Computed values

We ran r2SCAN meta-GGA on B27 TiSi (100) (9.7 Å thick layer) and found that its mean NN distance is 2.452 angstrom, its film thickness t from the outermost nuclear positions is 8.126 angstrom and its shortest interatomic distance is 2.367 angstrom.
When Mg4Sb2O (001) (space group I4/mmm) (14.4 Å thick layer) is calculated with HSEsol, the theoretical Eg is 0.36 eV.
We ran DFT (PBE) on the (110) surface of Fe2Ni (space group I4/mmm) (5.3 Å film) and found that its net magnetization is 2.11 Bohr magnetons per atom.
We ran DFT (PBE) on zinc-blende CdTe (110) (11.7 Å thick layer) and found that its mean NN distance is 2.815 angstrom, its film thickness t from the outermost nuclear positions is 9.735 angstrom and its shortest interatomic distance is 2.792 angstrom.
When Si-XII is calculated with DFT (PBE), the unit-cell parameter a is 9.454 angstrom and the c-axis lattice parameter is 5.669 angstrom.
We ran DFT (PBE) on Sc2AlN3 (space group P2_1/m) (remark: doubtful) and found that its conduction-band effective mass is 0.31 m₀.
We ran DFT (PBE) on wurtzite BP (10-10) (space group P6_3mc) (13.8 Å thick layer) and found that its surface energy σ is 1.46 J m⁻².
When WCo3 (space group Pmmm) is calculated with DFT (PBE), the mean density of states in a window of roughly ±0.4 eV centred on EF is 1.059 states/eV per atom, the near-EF spin polarization is -26.24 % and the largest on-site spin moment is 1.441 Bohr magnetons.
When Sr2ZrSnO6 (space group P4/mmm) is calculated with DFT-LDA, the mean atomic volume is 13.3 Å³ per atom.
We ran HSE06@PBE on the (10-10) surface of 2H-SiC (space group P63mc) (5.3 Å film, hydrogen-capped) and found that its theoretical Eg is 4.48 eV. Experiment gives bulk SiC (2H, P63mc) a band gap of 3.2 eV.
When MgZnLa4O8 (space group Cmmm) is calculated with revTPSS (remark: doubtful: it includes the strain energy of another functional's geometry), the formation energy from the elements is -3.00 eV per atom.
We ran DFT (PBEsol) on MnFe2Al (space group I4/mmm) and found that its unit-cell parameter a is 3.960 angstrom and its c-axis lattice parameter is 5.587 angstrom.
We ran DFT (PBEsol) on a Ge_Ga center in In2GaAlO6 (space group P-6m2) (1 out of 4) and found that its substitutional energy is 1.61 eV.
When CsPbIClBr (space group Pmmm) is calculated with DFT (PBEsol), the theoretical density is 4.668 g/cc, the mean NN distance is 3.150 angstrom, the average bond length from Cl to its 2 closest atoms is 2.800 angstrom and the average bond length from I to its 2 closest atoms is 3.139 angstrom.
We ran r2SCAN meta-GGA on VWCo2Si2 (space group Pmc2_1) and found that its mean density of states in a window of roughly ±0.4 eV centred on EF is 0.603 states/eV per atom.
When TlSbPBr (space group R3m) is calculated with DFT (PBEsol), the mean density of states in a window of roughly ±0.4 eV centred on EF is 0.139 states/eV per atom.